Computed values

With vdW-DF-cx, we obtain for Hf2AgLiSc2Se8 (Imm2, #44) (remark: doubtful: it includes the strain energy of another functional's geometry) a heat of formation of -1.33 eV/atom.
With hybrid DFT (HSE06), we obtain for MoWTa2C4 (P3m1, #156) (remark: doubtful: it includes the strain energy of another functional's geometry) a heat of formation of -0.22 eV/atom.
Calculations on Pd3Au4Fe2 (C2/m, #12) with PET-OMat-S (machine-learned potential) yield a heat of formation of -0.04 eV/atom.
Calculations on HgCs2F4 (I4/mmm, #139) with hybrid DFT (HSE06) yield a heat of formation of -2.28 eV/atom.
With DFT (r2SCAN), we obtain for MoV (Pm-3m, #221) a heat of formation of -0.13 eV/atom.
Calculations on In6AlGa3P4As6 (Pm) with hybrid DFT (HSE06) yield a heat of formation of -0.38 eV/atom.
Calculations on Co2Fe3Mn (Cmmm, #65) with SOGGA (remark: doubtful: it includes the strain energy of another functional's geometry) yield a heat of formation of 0.06 eV/atom.
With MS-B86bl, we obtain for Al2Ta3C (P4_132, #213) (remark: doubtful: it includes the strain energy of another functional's geometry) a heat of formation of -0.45 eV/atom.
With r2SCAN-L, we obtain for NiPtSb4 (P2/m, #10) (remark: doubtful: it includes the strain energy of another functional's geometry) a heat of formation of -0.31 eV/atom.
Calculations on Ti3Si4C7 (R3m) with DFT (PBEsol) yield a heat of formation of -0.14 eV/atom.
With AM05, we obtain for TiHfMnIn2S6 (C2, #5) (remark: doubtful: it includes the strain energy of another functional's geometry) a heat of formation of -0.88 eV/atom.
Calculations on Li9SiGe2 (Immm, #71) with DFT (LDA) yield a heat of formation of -0.35 eV/atom.
Calculations on CoZr2Si2 (C2/m, #12) with DFT (PBEsol) yield a heat of formation of -0.98 eV/atom.
With revTPSS, we obtain for SnMgK2Te4 (I-42m, #121) (remark: doubtful: it includes the strain energy of another functional's geometry) a heat of formation of -0.81 eV/atom.
Calculations on CaBaSb (P4/nmm, #129) with optB86b-vdW (remark: doubtful: it includes the strain energy of another functional's geometry) yield a heat of formation of -0.89 eV/atom.
Calculations on Al3Pd4Zr (R-3m, #166) with hybrid DFT (HSE06) (remark: doubtful: it includes the strain energy of another functional's geometry) yield a heat of formation of -0.96 eV/atom.
Calculations on Cu5Ti (F-43m, #216) with optB88-vdW yield a heat of formation of -0.01 eV/atom.
With DFT (r2SCAN), we obtain for HfAg3F7 (Cm, #8) a heat of formation of -2.50 eV/atom.
Calculations on Zn6Hg2SeSTe6 (Cm, #8) with DFT (r2SCAN) yield a heat of formation of -0.50 eV/atom.
Calculations on Zr4IrRhCo2 (Amm2) with BEEF-vdW yield a heat of formation of -0.57 eV/atom.
Calculations on Co4Ta2HfGe2Si2 (Immm, #71) with DFT (r2SCAN) yield a heat of formation of -0.53 eV/atom.
Calculations on Ta4N5 (I4/m, #87) with DFT (r2SCAN) yield a heat of formation of -1.28 eV/atom.
With vdW-DF-C09, we obtain for Tl4Sc2InLuSe8 (C2/m, #12) (remark: doubtful: it includes the strain energy of another functional's geometry) a heat of formation of -1.16 eV/atom.
With PET-MAD-S 1.6+D3(BJ) (machine-learned potential), we obtain for ZnMg2S2Te (Cmc2_1, #36) a heat of formation of -1.28 eV/atom.